r2SCAN ΔSCF on r2SCAN+rVV10 geometries run on β-Si3N4(0001) with 6.0 Si-H and 6.0 NH per nm², Hf atom (bonded to H and 4 Cl) of intact adsorbed HfCl4, adsorbed at a surface density of 0.67 × 10¹⁴ per cm² (remark: not checked against measurements; less sure for a transition metal in a compound) finished: initial-state part of the Hf 4f7/2 shift (relative to Hf bonded to 4 Cl in gaseous HfCl4) = -0.48 eV
r2SCAN run on an O vacancy holding one H in amorphous In-Hf oxide (In:Hf = 5:1), charge -1, with H bonded to In at 1.89 Å, Hf at 2.03 Å, In at 2.29 Å, and 2.37 Å from the nearest O (remark: a learned potential made the glass; this method's wavenumbers just missed their lab check) finished: highest harmonic wavenumber of H = 1368 cm-1, Bader charge of H = -0.54 e
ωB97X-D3(BJ) run on the gas-phase oxidative addition Rh(hfac)(CO) + N2H4 → Rh(hfac)(NH2)2(CO), hfac: hexafluoroacetylacetonate finished: reaction entropy at 298 K and 1 bar = -170.4 J/(mol K), zero-point contribution to the reaction enthalpy = 0.2 kJ/mol
PBEsol run on α-cristobalite SiO2(101) slab bearing 4.9 single silanols (≡Si-OH) per square nanometer of surface, band of the bend of CH bonded to two C and O (mixed with the umbrella of CH3 bonded to C; 3 modes per cell) at the reacting site after the step O-SiMe3* + [AlMe2(OiPr)]2 → O-Al2Me3(OiPr)2* + SiMe4 (earlier: SiMe3(NMe2) binds at O-H and loses NMe2 as HNMe2), A_cell = 1.6 nm² (remark: not checked against measurements; the product may have lower forms) finished: infrared intensity (per cell, field normal to the surface) = 2.2 km/mol
RPBE//r2SCAN+rVV10 run on amorphous HfO2 with 6.7 F/nm², ligand transfer F* + AlCl(CH3)2 → CH3* + AlFCl(CH3), which hands CH3 to a top Hf atom (originally bonded to 5 F and 1 O), A = 1.19 nm² per surface cell (remark: r2SCAN+rVV10 missed its lab check on barriers; a more strongly bound state lies off this path; one patch of a glass that a learned potential made; the barrier may be largely the molecule's release from another site; the surface is metastable, as it has a lower form) finished: overall barrier (largest rise from any state to a later one, desorption included) = 1.12 eV
optB88-vdW//rev-vdW-DF2 run on the reaction Rh(hfac)(CO)2(g) + 1/2 CH3OH(g) → Rh(s) + 1/2 Hhfac(g) + CF3CHO(g) + 1/4 C2H4(g) + 5/2 CO(g), Hhfac: hexafluoroacetylacetone (enol), hfac: hexafluoroacetylacetonate (remark: this method missed its lab check, putting depositions too far uphill) finished: electronic reaction energy = 2.45 eV, reaction free energy with each gas at 1 bar (200 °C) = 0.13 eV, reaction free energy with each gas at 1 bar (300 °C) = -0.31 eV, reaction free energy with each gas at 1 bar (400 °C) = -0.74 eV
DD-PBE0 on HSE06 geometries run on zinc-blende gallium arsenide (No. 216), pair made of an As-on-Ga antisite and the H interstitial, charge 0, spin 1/2, about C3v symmetry, nucleus: As with 3 Ga at 2.45 to 2.46 Å and 1 As at 2.52 Å, with the most spin, mean of 3 alike (remark: this charge is never the stable one) finished: quadrupole coupling eQVzz/h of ⁷⁵As = 94.2 MHz, net spin on the atom (in its Voronoi cell) = 0.168 electrons
r2SCAN-D4//ωB97X-D3(BJ) run on gas-phase PH3 activation by Ru(CO)3 through oxidative addition to yield RuH(PH2)(CO)3 (remark: the same calculation in ωB97M-V missed its lab check on transition metals' reaction enthalpies) finished: reaction enthalpy at 298 K = -174.0 kJ/mol
HISS run on α-germanium, substitutional W, spin magnetic moments of 2 and 1 μB in charge states 0 and -1, respectively (remark: the spin is unsure; such values missed their lab check) finished: emission width at 0 K (hole capture at charge -1) = 0.08 eV
r2SCAN run on Nb at the coincidence interface of Cu(111) with Ta-terminated WC-type TaN(0001), one solute atom per 0.66 nm², matched at 4:3 surface cells, rotated by 30°, TaN strained by -0.6% and -0.6% (remark: not checked against measurements; an idealized interface, with no sites tried inside the TaN; the host has moments that may be an artifact; the conductor would break within itself first) finished: free-surface segregation energy from a substitutional site in bulk Cu (negative if bound) (solute on the TaN fracture surface) = -0.57 eV
r2SCAN-D4/SMD//B3LYP-D4 run on aqueous reaction in which H2O2 combined with NH3 oxidizes the silicon–silicon bond of SiH(OH)2-SiH3 (a molecular model of silicon), 3 additional explicit water molecules, 1 M preassociated etchant, stepwise oxidation (remark: this method missed its lab check) finished: Gibbs energy of the reactant complex relative to the separated reactants (25 °C) = 6.6 kJ/mol, Gibbs energy of the first transition state relative to the separated reactants (Si-O forms, 25 °C) = 34.6 kJ/mol, Gibbs energy of the intermediate relative to the separated reactants (adduct, 25 °C) = 20.8 kJ/mol, Gibbs energy of the second transition state relative to the separated reactants (Si-O forms, Si-Si breaks, O-O breaks and 2 H transfers, 25 °C) = 8.7 kJ/mol, Gibbs energy of the product complex relative to the separated reactants (25 °C) = -534.6 kJ/mol
HSE06 on r2SCAN geometries run on one extra Ag atom in porous carbon-doped silicon oxide (SiCOH) with two methyl groups for each three Si, midgap Fermi level (remark: not checked against measurements; the glass is a bond-switching model) finished: most stable charge state = 1 e